Calculated properties

Compound, Case, Method, Remark, Valence band edge referenced to the upper vacuum level [eV], Conduction band edge Ec relative to the vacuum level on the upper side [eV]
bilayer of GaSe-type Ga2SeTe (Te-Ga-Ga-Se from the bottom) on SnSe2 in AbC AccA stacking, "stacking listed bottom to top, anions in uppercase, layers strained to a common in-plane lattice constant", DFT (LDA), "not checked against measurements; rough, as the gap is nearly or fully closed", -5.316, -5.329